Computed values

Task: estimate the DFT (PBE) result for AlPd in Pm-3m, cubic (same cell size and shape as PdIn).
Answer: bulk modulus B 38 GPa